Simulation summary

At the r2SCAN+rVV10 level, AlH2SBr3 [P21] shows a theoretical band gap of 4.82 eV.
At the DFT (r2SCAN) level, ScHf4NbTc2O [P4/mmm] shows a modulus of elasticity in shear of 71 GPa and an E-modulus of 185 GPa.
At the DFT (r2SCAN) level, MgZr2N3 [P-3m1] shows a modulus of elasticity in shear of 146 GPa and an E-modulus of 355 GPa.
According to hybrid DFT (HSE06), Cs2CaP2O6 [R-3m] has a theoretical direct band gap of 7.28 eV and a theoretical band gap with SOC of 6.68 eV.
According to DFT (r2SCAN), Pb2LuTaO6 [R3] has a modulus of elasticity in shear of 47 GPa and an E-modulus of 123 GPa.
According to linear response in r2SCAN, Mg4B7F [P-3m1] has an electron-phonon coupling constant λ of 0.66.
At the DFT (r2SCAN) level, the (110) surface of Mn2GeN3 [Cmc21] shows a surface energy of 1.50 J/m2.
According to DFT (r2SCAN), Pb2SnGeTe4 [Cm] (temperature: 300) has a largest eigenvalue of κ_lat (r2SCAN, phonon BTE, T = 300 K) of 0.87 W m⁻¹ K⁻¹, an average lattice thermal conductivity κL at 300 K without isotope scattering (Boltzmann transport equation, r2SCAN) of 0.70 W m⁻¹ K⁻¹, a four-phonon scattering fraction for heat-carrying modes at 300 K from the Boltzmann transport equation with r2SCAN of 14.4 %, a Λ50 at 300 K (phonon BTE, r2SCAN) of 8.9 nm, a lattice thermal conductivity along the a axis at 300 K from the Boltzmann transport equation with r2SCAN of 0.50 W m⁻¹ K⁻¹ and a b-axis κl at T = 300 K obtained by solving the BTE with the r²SCAN functional of 0.87 W m⁻¹ K⁻¹.
At the DFT (r2SCAN) level, SiOS [P41] shows a total magnetic moment per atom of 0.00 μB per atom.
At the DFT (r2SCAN) level, ZnAl4As4Se [R3m] shows a compression modulus of 73 GPa.
At the DFT (r2SCAN) level, CuAuInSb [P3m1] shows a theoretical density of 9.98 g/cm^3, a cohesive energy of the solid of 3.19 eV per atom and a density of states at the Fermi energy of 0.297 per eV per atom.
At the DFT (r2SCAN) level, Sr4CdSi7 [P-6m2] shows a compression modulus of 56 GPa.